- dissociative ionization of gas-phase MnI(CO)2 by electron impact to give Mn(CO)2⁺ + I + 2e⁻: PBE0-D3(BJ)//ωB97X-D3(BJ) (remark: not checked against measurements) thermochemical threshold energy at 0 K 9.60 eV
- the gas-phase dissociative electron attachment e⁻ + SiH2(NMe2)2 → SiH2(NMe2) + NMe2⁻: CCSD(T)//ωB97X-D3(BJ) (remark: not checked against measurements) thermochemical threshold energy at 0 K 3.50 eV
- dissociative electron capture by gaseous CHBr to give CBr⁻ and atomic hydrogen: ωB97M-V//ωB97X-D3(BJ) (remark: not checked against measurements; a ground state's spin is unsure) thermochemical threshold energy at 0 K 1.99 eV
- Cr⁺ production in the gas phase through e⁻ + CrS → Cr⁺ + S + 2e⁻: ωB97M-V//ωB97X-D3(BJ) (remark: not checked against measurements; spin-contaminated) thermochemical threshold energy at 0 K 9.87 eV
- gas-phase dissociative ionization e⁻ + GeF4(NMe3) → GeF3(NMe3) + F⁺ + 2 e⁻: PBE0-D3(BJ)//ωB97X-D3(BJ) (remark: not checked against measurements) thermochemical threshold energy at 0 K 22.49 eV
- dissociative ionization of gas-phase WO2H by electron impact to give WO2⁺ + H + 2e⁻: CCSD(T)//ωB97X-D3(BJ) (remark: not checked against measurements; some of this molecule's thresholds have a large triples correction) thermochemical threshold energy at 0 K 11.92 eV
- dissociative ionization of gas-phase WCl2(OH) by electron impact to give WCl(OH)⁺ + Cl + 2e⁻: ωB97M-V//ωB97X-D3(BJ) (remark: not checked against measurements) thermochemical threshold energy at 0 K 11.84 eV
- reaction W(C6H6)(CO)3(g) + e⁻ → W(C6H6)(CO)2⁺(g) + CO(g) + 2e⁻: ωB97M-V//ωB97X-D3(BJ) (remark: not checked against measurements; far from the other functionals) thermochemical threshold energy at 0 K 9.08 eV